Computed values

Crystal & Symmetry & System & Theory & Remark & Result \\
\hline
α-cristobalite SiO2(101) with 4.9 single silanols per nm² & - & C atom (in C13H17O4Zr; bonded to H, 2 C and Zr; C-C 1.49 to 1.53 Å, C-Zr 2.30 Å) of the adsorbed product of the step O-Zr(MeCp)2(OMe)* + O3 → O-Zr(MeCp)(OMe)(MeCpO3)* (earlier: Zr(MeCp)2Me(OMe) binds at O-H and loses Me as CH4), coverage 0.61 per nm² & HSE06 ΔSCF on r2SCAN+rVV10 geometries & not checked against measurements; the product may have lower forms & core-level C 1s binding-energy shift (relative to C bonded to H, 2 C and Zr in gaseous Zr(MeCp)2Me(OMe), a mean over 4 such atoms) -0.08 eV \\
bare zinc-blende ZnS(110) & - & C atom (bonded to 3 H and C) of intact adsorbed acetic acid, coverage 0.82 per nm² & HSE06 ΔSCF on r2SCAN+rVV10 geometries & not checked against measurements & BE(C 1s) − BE(C 1s, C bonded to 3 H and C in AcOH gas) -0.40 eV \\
amorphous Al$_{2}$O$_{3}$ with 7.2 OH groups/nm² & - & C atom (bonded to 3 H and C; one of 2 alike) of intact adsorbed iPrOH, areal coverage of 0.90 per square nanometer & r2SCAN ΔSCF on r2SCAN+rVV10 geometries & not checked against measurements; one small patch, and a learned potential made the glass; the surface is metastable, as it has a lower form & core-level C 1s binding-energy shift relative to C bonded to 3 H and C in gaseous iPrOH, a mean over 2 such atoms 0.05 eV; initial-state part of the C 1s shift (relative to C bonded to 3 H and C in gaseous iPrOH, a mean over 2 such atoms) 0.94 eV; final-state (screening) part of the C 1s shift (relative to C bonded to 3 H and C in gaseous iPrOH, a mean over 2 such atoms) -0.89 eV \\
fluorinated monoclinic HfO2(-111), with 18.3 F per nm² & - & C atom (bonded to 3 H and C; one of 6 alike) of intact adsorbed SiH2(NHtBu)2, coverage 0.76 per nm² & PBEsol ΔSCF on r2SCAN+rVV10 geometries & not checked against measurements; the surface is metastable, as it has a lower form; a bond of the surface opens & core-level C 1s binding-energy shift (relative to C bonded to 3 H and C in gaseous SiH2(NHtBu)2) -0.21 eV \\
4H-SiC & P63mc & Be on Si's site next to P on Si's site, 4H polytype, charge -1, on the Si site with 4 C at 1.88 to 1.89 Å and the Si site with 4 C at 1.89 to 1.90 Å, atom: C with 1 P at 1.76 Å, 2 Si at 1.87 Å and 1 Be at 1.97 Å, 1.8 Å from the defect & r2SCAN ΔSCF & such values missed their lab check & C 1s BE shift referenced to the same crystallographic site in the pristine host -0.52 eV; C 1s core-level shift with respect to the site-averaged pristine bulk value -0.55 eV; initial-state C 1s binding-energy shift with respect to the corresponding site in the pristine crystal -0.48 eV; core-hole screening component of the carbon 1s XPS chemical shift vs. the same crystallographic site in the defect-free crystal -0.04 eV \\
OH-terminated m-ZrO$_{2}$(001) (7.5 bridging OH nm⁻²) & - & C atom (in C9H17N2Zr; bonded to 3 H and N; C-N 1.45 Å; one of 2 alike) of the adsorbed product of the step O-H* + ZrCp(NMe2)3 → O-Zr(C5H5)(NMe2)2* + HNMe2, areal coverage of 0.93 per square nanometer & PBEsol ΔSCF on r2SCAN+rVV10 geometries & not checked against measurements; the product may have lower forms & C 1s binding energy shift with respect to C bound to 3 H and one N in gas-phase CpZr(NMe2)3 -1.05 eV \\
0.25 ML O(hcp)/Ru(0001)-(2×2) & - & C atom (bonded to 3 H and C; C-C 1.53 Å) of intact adsorbed ZnEt2, areal coverage of 0.57 per square nanometer & r2SCAN ΔSCF on r2SCAN+rVV10 geometries & not checked against measurements; at best metastable, as a reacted form is lower & C 1s CLS (reference: C bonded to 3 H and C in gas-phase Et2Zn, work function φ of the adsorbate-free surface added) -1.07 eV; initial-state part of the C 1s shift (relative to C bonded to 3 H and C in gaseous ZnEt2, after adding the adsorbate-free surface's work function) 0.78 eV; final-state (screening) part of the C 1s shift (relative to C bonded to 3 H and C in gaseous ZnEt2, after adding the adsorbate-free surface's work function) -1.85 eV \\
gaseous propionic acid (EtCOOH) & - & C atom (bonded to 2 O and C), one molecule in free space & CCSD(T) with a fixed core hole on r2SCAN+rVV10 geometries & - & ΔE$_{B}$(C 1s) relative to C bound to 4 H in CH$_{4}$(g) 4.33 eV \\
bare hexagonal La2O3(0001) & - & C atom (bonded to 2 H, C and S) of intact adsorbed EtSH, coverage 0.83 per nm² & r2SCAN ΔSCF on r2SCAN+rVV10 geometries & not checked against measurements; at best metastable, as a reacted form is lower; a little less sure, as it converged slowly & core-level binding-energy shift of C 1s with respect to C bonded to 2 H, C and S in EtSH vapor -0.90 eV; final-state (screening) part of the C 1s shift (relative to C bonded to 2 H, C and S in gaseous EtSH) -1.24 eV \\
dimerized Si(100) (2×1) with a monolayer of H, one on each dimer atom & - & C atom (in C3H8N; bonded to 3 H and N) of the adsorbed product of the step Si-H* + Hf(NEtMe)4 → Si-NEtMe* + HfH(NEtMe)3, areal coverage of 0.85 per square nanometer & r2SCAN ΔSCF on r2SCAN+rVV10 geometries & not checked against measurements; the product may have lower forms & C 1s binding-energy shift relative to gas-phase Hf(NEtMe)4 (C bonded to 3 H and N), averaged over 4 atoms of this kind -0.57 eV; initial-state part of the C 1s shift relative to C bonded to 3 H and N in gaseous Hf(NEtMe)4, a mean over 4 such atoms 0.58 eV; ΔBE_final(C 1s) vs. gas-phase TEMAHf, C with 3 H and N neighbours, mean over 4 such atoms -1.15 eV \\
bare C54-TiSi2(001) & - & C atom (bonded to 3 H and B) of intact adsorbed BMe3, coverage 0.64 per nm² & PBEsol ΔSCF on r2SCAN+rVV10 geometries & not checked against measurements; the thin slab distorts; the surface is metastable, as it has a lower form; a bond of the surface opens & core-level C 1s binding-energy shift (relative to C bonded to 3 H and B in gaseous BMe3, after adding the adsorbate-free surface's work function) -2.03 eV \\
bare W(110) & - & C atom (in C5H5Co; bonded to H, 2 C and Co; one of 5 alike) of the adsorbed product of the step CoCp2 → Co(C5H5)* + C5H5*, coverage 0.88 per nm² & PBEsol ΔSCF on r2SCAN+rVV10 geometries & not checked against measurements; the product may have lower forms & work-function-corrected C 1s binding energy shift vs. C with 4 bonded H neighbours in CH$_{4}$ vapour (Φ of the adsorbate-free surface added) -1.37 eV \\
clean (100) surface of TiN & - & C atom (in C9H24N3Zr; bonded to 2 H, N and C; C-N 1.45 Å, C-C 1.53 Å; one of 2 alike) of the adsorbed product of the step Zr(NEtMe)4 → Zr(NEtMe)3* + NEtMe*, areal coverage of 0.86 per square nanometer & RPBE ΔSCF on r2SCAN+rVV10 geometries & not checked against measurements; the product may have lower forms; the hole is probably overscreened in this small cell & core-level C 1s binding-energy shift (relative to C bonded to 2 H, N and C in gaseous Zr(NEtMe)4, after adding the adsorbate-free surface's work function) -1.55 eV \\
Pt(111), with a quarter layer of O in fcc hollows (2×2) & - & C atom (in C9H9O3Ru; bonded to 2 H, C and Ru; C-C 1.43 Å, C-Ru 2.18 Å) of the adsorbed product of the step Ru(dmbd)(CO)3 → C9H9O3Ru* + H* (Ru(dmbd)(CO)3 dissociates at a C-H bond of one of the diene's methyls; dmbd = 2,3-dimethylbutadiene), coverage 0.94 per nm² & r2SCAN ΔSCF on r2SCAN+rVV10 geometries & not checked against measurements; the program warned about the relaxation's electronic state; the product may have lower forms & core-level C 1s binding-energy shift (relative to C bonded to 2 H, C and Ru in gaseous Ru(dmbd)(CO)3, after adding the adsorbate-free surface's work function) -0.20 eV; initial-state part of the C 1s shift (relative to C bonded to 2 H, C and Ru in gaseous Ru(dmbd)(CO)3, after adding the adsorbate-free surface's work function) 1.81 eV; final-state (screening) part of the C 1s shift (relative to C bonded to 2 H, C and Ru in gaseous Ru(dmbd)(CO)3, after adding the adsorbate-free surface's work function) -2.01 eV \\
amorphous InGaZnO4 with 6.9 OH per nm² & - & C atom (in C4H13HfN2O; bonded to 3 H and N; one of 4 alike) of the adsorbed product of the step O-Hf(NMe2)3* + H2O → O-Hf(NMe2)2(OH)* + HNMe2 (earlier: Hf(NMe2)4 binds at O-H and loses NMe2 as HNMe2), coverage 0.86 per nm² & r2SCAN ΔSCF on r2SCAN+rVV10 geometries & not checked against measurements; one small patch, and a learned potential made the glass; the surface is metastable, as it has a lower form; the product may have lower forms & C 1s core-level shift (CLS) vs. C bonded to 3 H and N in gas-phase TDMAH, averaged over 8 such atoms -0.34 eV; initial-state effect on the C 1s CLBE shift, referenced to C bonded to 3 H and N in Hf(NMe2)4 vapor, mean over 8 such atoms 0.36 eV; ΔE$_{FS}$(C 1s) vs. ⟨C(3 H, N)⟩ over 8 atoms in Hf(NMe2)4(g) -0.70 eV \\
SiO$_{2}$/4H-SiC(1-100) interface & - & C atom (bonded to 4 Si at 1.89 to 1.99 Å; 3.0 Å from the defect's centre; 1.9 Å into the 4H-SiC from the interface) at a C vacancy (charge 0; 3.7 Å into the 4H-SiC from the interface) in a stack & r2SCAN ΔSCF on HSE06 geometries & atoms' shifts narrowly missed their lab check; one small model of the interface & C 1s core-level shift relative to the same atom in the defect-free structure 0.18 eV \\
bare cubic TaN(100), distorted & - & C atom (bonded to 2 H and 2 C; 2.7 Å above the adsorbate-free surface's top heavy atom) of intact adsorbed BuSH, coverage 0.65 per nm² & RPBE ΔSCF on r2SCAN+rVV10 geometries & not checked against measurements; the thin slab distorts; the surface is metastable, as it has a lower form; the slab is probably too thin, so it may be 0.4 eV off; the hole is probably overscreened in this small cell & core-level C 1s binding-energy shift (relative to C bonded to 2 H and 2 C in gaseous BuSH, 1.52 and 1.53 Å from its heavy neighbours, after adding the adsorbate-free surface's work function) -1.39 eV \\
hydroxyl-covered anatase TiO$_{2}$(001) with a terminal OH density of 4.7 × 10¹⁴ cm⁻² & - & C atom (bonded to H and 2 N; C-N 1.33 Å) of intact adsorbed 1,2,4-triazole, areal coverage of 0.78 per square nanometer & PBEsol ΔSCF on r2SCAN+rVV10 geometries & not checked against measurements; the real surface's full reconstruction is left out & core-level C 1s binding-energy shift (relative to C bonded to H and 2 N in gaseous triazole, 1.32 and 1.34 Å from its heavy neighbours) -0.48 eV \\
clean (100) surface of MgO & - & C atom (in C4F5; bonded to 2 C and F; C-C 1.37 to 1.40 Å, C-F 1.42 Å) of reacted hexafluorobutadiene (split into C4F5 (on Mg and O) and F (on Mg)), areal coverage of 0.71 per square nanometer & HSE06 ΔSCF on r2SCAN+rVV10 geometries & not checked against measurements; other products may be lower & ΔE$_{B}$(C 1s) relative to C(2 C, F) in gaseous C$_{4}$F$_{6}$ -3.34 eV \\
clean (10-10) surface of GaN & - & C atom (in C2H5Al; bonded to 2 H, C and Al) of reacted AlEt3 (split into C2H5Al (on Ga and N) and 2 × C2H5 (on Ga)), areal coverage of 1.01 per square nanometer & HSE06 ΔSCF on r2SCAN+rVV10 geometries & not checked against measurements; other products may be lower & C 1s binding energy minus that of C with bonds to 2 H, C and Al in triethylaluminium vapour -0.11 eV \\